First-principles data

[DFT-r2SCAN] CaCu4Ag8 [I4/mmm]: mean Bader charge (Ca) = 1.45 e, mean Bader charge (Cu) = 0.00 e, mean Bader charge (Ag) = -0.18 e
[r2SCAN shifted to the HSE06 gap] Ba2PN3 [Cmce]: calculated onset above band gap = 0.09 eV, onset of direct absorption at 10 per μm = 3.68 eV, direct absorption at 589 nm = 0.00 per μm, efficiency of an ideal solar cell 0.5 μm thick by direct absorption = 10.3 %
[DFT-r2SCAN] Sr2Cu4ZnGe3 [P-4m2]: absorption of a small sphere in water (400 to 700 nm) = 29 μm²/μm³, absorption of a small sphere in water (700 to 1350 nm) = 5.5 μm²/μm³
[DFT-r2SCAN] MgAl2Si2 [P-3m1]: unscreened plasma energy of free electrons = 1.91 eV, lowest plasmon = 15.55 eV, sunlight absorbed by an opaque piece = 52 %, daylight through a 10 nm film = 15 %, width of hyperbolic range = 0.00 eV, mean interband ε2 from 800 to 2500 nm = 0.69
[DFT-r2SCAN] Ta2Fe3Rh [P6_3/mmc]: field gradient Vzz (Rh) = 1.60 ×10²¹ V/m², field gradient's asymmetry (Rh) = 0.00
[DFT-r2SCAN] Ca4PdAu3 [Pmm2]: field gradient Vzz (Pd) = -4.45 ×10²¹ V/m², field gradient's asymmetry (Pd) = 0.63, quadrupole coupling size (Pd) = 71.0 MHz, highest NQR line (Pd) = 20.0 MHz
[DFT-r2SCAN] Ca2Ru2Si2B [C2/m]: absorption of a small sphere in water (400 to 700 nm) = 16 μm²/μm³, absorption of a small sphere in water (700 to 1350 nm) = 6.6 μm²/μm³
[r2SCAN+U] AlCrF6 [P-31c]: formation energy = -3.4 eV/atom